Computed values

crystal	space group	functional	n(Sc 3d) per atom summed over filled states	centroid of the occupied Sc 3d PDOS (EF = 0) [eV]	n(Cu 3d) per atom summed over filled states	centroid of the occupied Cu 3d PDOS (EF = 0) [eV]	n(Ag 4d) per atom summed over filled states	centroid of the occupied Ag 4d PDOS (EF = 0) [eV]
tetragonal AgCu3Sc4	P4/mmm	r2SCAN	1.9	-1.84	9.7	-3.36	9.7	-5.38